Calculations on Nb segregated at the Σ3 (112)[1$\bar{1}$0] symmetric tilt grain boundary in fcc Rh (energetically preferred site, 0.71 nm² of boundary area per solute atom) with r²SCAN yield a shortest Nb-Rh distance from the solute of 2.61 angstrom, a QTAIM charge of the Nb solute of 1.51 e and a Nb solute Voronoi volume of 15.2 Å3.